compound, case, theory, remark, 2D density of Hf(film)···Ru(electrode) close contacts [per nm²], min. contact length (film Hf to electrode Ru) [angstrom], mean separation of film Hf and electrode Ru atoms in contact across the interface [angstrom]
(111)-oriented polar orthorhombic Hf0.5Zr0.5O2 (space group Pca2_1) between short-circuited (0001)-oriented ruthenium electrodes, "6 cation planes thick, ordered alloy, hcp Ru strained to fit the film, abrupt single-domain model, polarization counted from cubic fluorite, with 1/2 F added for each outermost cation at its top interface, polarized away from the top interface, at the interface that the polarization points toward", r2SCAN+rVV10, not checked against measurements, 13.3, 2.97, 3.29